Calculations on Pt2Ir2La3Si4 [Immm, #71] with r²SCAN yield a DOS at EF with SOC of 0.59 per eV per atom and a binding energy per atom relative to free atoms (SOC included) of 6.03 eV/atom.